compound	symmetry	theory	remark	result
RbAgS	#194	vdW-DF3-opt2	-	direction-averaged hole mass mh (harmonic mean) 0.136 mₑ
Li2Al2Se3Te	#5	DFT (PBEsol)	-	direction-averaged hole mass mh (harmonic mean) 0.527 mₑ; G_VRH 15.81 GPa; Hill Young's modulus EH 41.42 GPa; νH 0.310; isotropic aggregate VP 3.951 km s⁻¹
ScNbO4 (scandium orthoniobate)	#216	AM05	doubtful	direction-averaged hole mass mh (harmonic mean) 1.780 mₑ
Au4S4IBr3	#1	r²SCAN+D3(BJ)	doubtful	direction-averaged hole mass mh (harmonic mean) 1.851 mₑ
BaAg2SnS2Te2	C2	r²SCAN+SOC	-	direction-averaged hole mass mh (harmonic mean) 0.522 mₑ
ZnInAsSe	#160	r²SCAN+D4	-	direction-averaged hole mass mh (harmonic mean) 0.132 mₑ
Al5As3Se3	#25	HSE12s+SOC	-	direction-averaged hole mass mh (harmonic mean) 0.902 mₑ
Li3OI	#221	DFT (r2SCAN)	-	direction-averaged hole mass mh (harmonic mean) 0.964 mₑ